Calculated properties

Pt2Mo-type VNi2 (Immm), (001) surface, 11.3 Å film | MEAM (force field) | surface energy: 2.44 J/m^2
NTi, (001) facet, 10.6 Å film | MEAM (force field) | surface energy: 1.30 J/m^2
ordered Sc0.5In0.5N (I41/amd, no. 141), (001) facet, 4.5 Å film | LAK (remark: doubtful: it includes the strain energy of another functional's geometry) | surface energy: 0.96 J/m^2
CoNiSi4 (R-3m, no. 166), (11-20) facet, 3.8 Å film | DFT-PBE | surface energy: 1.45 J/m^2
Ga3P2As (P3m1), (11-20) surface, 7.9 Å film | rSCAN (remark: doubtful: it includes the strain energy of another functional's geometry) | surface energy: 0.80 J/m^2
BaCd2Sb2 (P-3m1, no. 164), (10-11) facet, 7.3 Å film | DFT (LDA) (remark: doubtful: it includes the strain energy of another functional's geometry) | surface energy: 0.43 J/m^2
β-P2W, (010) facet, 11.2 Å film | PET-MAD-S 1.6 (machine-learned potential) | surface energy: 1.33 J/m^2
rocksalt GdSb, (001) facet, 15.3 Å film | DFT (LDA) | surface energy: 0.71 J/m^2
AuCuSn2 (Pnnm, no. 58), (001) facet, 8.6 Å film | DFT-PBEsol | surface energy: 0.89 J/m^2
wurtzite InSb (P63mc), (11-20) surface, 11.7 Å film | SevenNet-0 (machine-learned potential) | surface energy: 0.29 J/m^2
Cu, (311) facet, 4.3 Å film | EAM (force field) | surface energy: 1.47 J/m^2 [expt.: Cu (Fm-3m): mean surface energy 1.65 J/m²]
CaCdGeP2 (P63mc, no. 186), (11-20) facet, 4.0 Å film | DFT-r2SCAN (remark: doubtful: it includes the strain energy of another functional's geometry) | surface energy: 0.62 J/m^2